Calculated properties

## glassy InGaZnO4, In atom (bonded to 4 O; 3.64 Å from the defect) at interstitial H (charge +1; as a hydroxyl; nearest metals Zn at 2.5 Å, Ga at 2.5 Å, In at 2.6 Å, In at 3.4 Å and In at 3.4 Å)
r2SCAN meta-GGA results
remark: such values missed their lab check, which had only other elements; a learned potential made the glass
C_Q(¹¹⁵In): 194 MHz
electric-field-gradient (EFG) asymmetry η: 0.70